DFT results

According to HSE06 on r2SCAN geometries, an O atom (bonded to 1 In, 1 Ga and 1 Zn at 1.88 to 2.06 Å) in reduced-density amorphous InGaZnO4 (ρ = 4.75 g cm⁻³) (no defects, quench #5) (remark: such values missed their lab check; a learned potential made the glass) has a ¹⁷O quadrupole coupling C_Q (eQV_zz/h) of 5.00 MHz.